cubic ScAgZnAl in F-43m, #216, biaxially strained by +2% in the (001) plane / DFT-PBEsol (remark: doubtful: the average over energy may be far from the value at the Fermi level itself, and can even change the other way) / density of electronic states g(E) within roughly 0.2 eV on either side of the Fermi level: 0.316 states/eV per atom
trigonal NbMoSe<sub>3</sub>Te in P3m1, #156, biaxially strained by -2% in the (0001) plane / rVV10 (remark: without LO-TO splitting) / highest phonon wavenumber at q = 0 (without LO–TO splitting): 294 cm^-1
HfTa2NbC4 in Pmmm, on the lattice of VTa2NbC4 / DFT-PBEsol / average nearest-neighbor distance ⟨d<sub>NN</sub>⟩: 2.180 Å / mean bond length between the Hf site and its 6 nearest neighbours: 2.197 Å
hexagonal ordered KSe<sub>0.5</sub>S<sub>0.5</sub> in P6<sub>3</sub>mc, #186, biaxially strained by +1.5% in the (0001) plane / DFT-PBEsol (remark: doubtful) / ε(0): 7.5